| crystal | case | theory | remark | shortest bond from adsorbate Br to surface Ta [Å] | shortest bond from adsorbate H to surface Ta [Å] |
|---|---|---|---|---|---|
| HBr/c-TaN(100), clean surface, distorted | coverage 0.65 per nm², reacted: split into Br (on Ta) and H (on Ta), 1 Br-H bond opened | r2SCAN+rVV10 | the thin slab distorts; the surface is metastable, as it has a lower form | 2.56 | 1.78 |